tetragonal Ga6Al (P4/mmm); DFT-r2SCAN; absorption of a small sphere in water (400 to 700 nm) 2.9 μm²/μm³; absorption of a small sphere in water (700 to 1350 nm) 1.1 μm²/μm³
orthorhombic Ti3CO2 (Fddd); DFT-r2SCAN; absorption of a small sphere in water (400 to 700 nm) 38 μm²/μm³; absorption of a small sphere in water (700 to 1350 nm) 3.9 μm²/μm³